Simulation summary

CaCu4Si3 (space group P4/mmm), neutral Si vacancy (5-fold site), 32-atom cell by DFT (r2SCAN) → average outward displacement of the defect's nearest neighbors 0.367 Å, largest atomic shift in the host crystal 0.450 Å
Ag2BiNa4Sb (space group Amm2, orthorhombic), neutral point defect v_Ag, supercell of 32 atoms by DFT (r2SCAN) → average outward displacement of the defect's nearest neighbors 0.034 Å, largest atomic shift in the host crystal 0.110 Å
InN3ScY (space group Imm2, orthorhombic), neutral point defect v_In, supercell of 30 atoms by DFT (PBEsol) → average outward displacement of the defect's nearest neighbors 0.138 Å, largest atomic shift in the host crystal 0.153 Å
BaGeSiZn2 (space group I4mm, tetragonal), neutral point defect Si_Zn, supercell of 25 atoms by DFT (r2SCAN) → average outward displacement of the defect's nearest neighbors -0.037 Å, largest atomic shift in the host crystal 0.070 Å